Computed values

| Crystal | Symmetry | Functional | Result |
|---|---|---|---|
| La2 O5 Se2 Ta2 | I4/mmm, #139 | DFT (r2SCAN) | ε″ (interband, 0.5 eV) 8.1; ε″ (interband, 0.75 eV) 11; ε″ (interband, 1 eV) 7.8; ε″ (interband, 1.25 eV) 5.7; ε″ (interband, 1.5 eV) 3.8; ε″ (interband, 2 eV) 1.3 |
| Au8 Si1 | I4/mmm, #139 | DFT (r2SCAN) | ε″ (interband, 0.5 eV) 98; ε″ (interband, 0.75 eV) 81; ε″ (interband, 1 eV) 43; ε″ (interband, 1.25 eV) 21; ε″ (interband, 1.5 eV) 16; ε″ (interband, 2 eV) 7.8 |
| Au1 La1 Pd1 Sn2 | P21/m, #11 | DFT (r2SCAN) | ε″ (interband, 0.5 eV) 73; ε″ (interband, 0.75 eV) 37; ε″ (interband, 1 eV) 22; ε″ (interband, 1.25 eV) 19; ε″ (interband, 1.5 eV) 24; ε″ (interband, 2 eV) 18 |
| Ce1 Ir1 O6 Ra2 | Fm-3m, #225 | DFT (r2SCAN) | ε″ (interband, 3 eV) 0.74; ε″ (interband, 5 eV) 2.1 |
| Cu4 La1 | I-4m2, #119 | DFT (r2SCAN) | ε″ (interband, 0.5 eV) 130; ε″ (interband, 0.75 eV) 73; ε″ (interband, 1 eV) 47; ε″ (interband, 1.25 eV) 33; ε″ (interband, 1.5 eV) 24; ε″ (interband, 2 eV) 13 |
| Au3 In1 | P63/mmc, #194 | DFT (r2SCAN) | ε″ (interband, 0.5 eV) 25; ε″ (interband, 0.75 eV) 7.3; ε″ (interband, 1 eV) 3.2; ε″ (interband, 1.25 eV) 2.2; ε″ (interband, 1.5 eV) 2.4; ε″ (interband, 2 eV) 10 |
| Fe3 W4 | P6/mmm, #191 | DFT (r2SCAN) | ε″ (interband, 0.5 eV) 124; ε″ (interband, 0.75 eV) 81; ε″ (interband, 1 eV) 71; ε″ (interband, 1.25 eV) 50; ε″ (interband, 1.5 eV) 42; ε″ (interband, 2 eV) 30 |
| ScRu4ZnGa2 | P4/mmm | DFT (r2SCAN) | ε″ (interband, 3 eV) 14; ε″ (interband, 5 eV) 8.6 |
| Y2Ni2Te | P-6m2 | DFT (r2SCAN) | ε″ (interband, 3 eV) 15; ε″ (interband, 5 eV) 7.3 |
| LaMg7 | P-6m2 | DFT (r2SCAN) | ε″ (interband, 3 eV) 6.5; ε″ (interband, 5 eV) 2.3 |
| Sr2AgAu6Ge | C2/m | DFT (r2SCAN) | ε″ (interband, 0.5 eV) 68; ε″ (interband, 0.75 eV) 47; ε″ (interband, 1 eV) 38; ε″ (interband, 1.25 eV) 27; ε″ (interband, 1.5 eV) 23; ε″ (interband, 2 eV) 15 |
| N5 P1 Y3 | I4/mcm, #140 | DFT (r2SCAN) | ε″ (interband, 3 eV) 0.74; ε″ (interband, 5 eV) 6.0 |
| Al1 Mo4 W1 | C2/m, #12 | DFT (r2SCAN) | ε″ (interband, 3 eV) 25; ε″ (interband, 5 eV) 18 |
| Ca1 Ga3 Y1 | Cmcm, #63 | DFT (r2SCAN) | ε″ (interband, 0.5 eV) 30; ε″ (interband, 0.75 eV) 23; ε″ (interband, 1 eV) 22; ε″ (interband, 1.25 eV) 22; ε″ (interband, 1.5 eV) 21; ε″ (interband, 2 eV) 17 |
| Sb1 Th1 | Fm-3m, #225 | r2SCAN+rVV10 | ε″ (interband, 0.5 eV) 10; ε″ (interband, 0.75 eV) 3.8; ε″ (interband, 1 eV) 2.6; ε″ (interband, 1.25 eV) 3.4; ε″ (interband, 1.5 eV) 4.4; ε″ (interband, 2 eV) 4.5 |
| Ge1 Mg1 Ni1 Ru1 | F-43m, #216 | DFT (r2SCAN) | ε″ (interband, 0.5 eV) 46; ε″ (interband, 0.75 eV) 34; ε″ (interband, 1 eV) 27; ε″ (interband, 1.25 eV) 23; ε″ (interband, 1.5 eV) 19; ε″ (interband, 2 eV) 18 |